Calculated properties

Crystal, Symmetry, Method, Remark, Formation enthalpy [eV atom⁻¹]
Ir3Ga2Al, No. 123, PBEsol, -, -0.57
Ti2NSb, No. 160, r2SCAN, -, -1.12
CaSn2Pb2S5, Imm2, LDA, doubtful: it includes the strain energy of another functional's geometry, -0.89
RuAu, No. 129, PBEsol, -, 0.17
YScTi, No. 107, rVV10, doubtful: it includes the strain energy of another functional's geometry, 0.17
TiMoGe4, No. 12, GAM, -, -0.42
Ti3Cu, No. 123, HSE06, doubtful: it includes the strain energy of another functional's geometry, -0.03
HgGa4As4Se, No. 160, PET-OMAD-S+D3(BJ) (machine-learned potential), -, -0.24